DFT results

| Compound | Space group | Functional | Density of states within about 0.4 eV of the Fermi level [states/eV per atom] |
|---|---|---|---|
| Fe2NbP2Zr | Pmn21 | DFT (LDA) | 0.660 |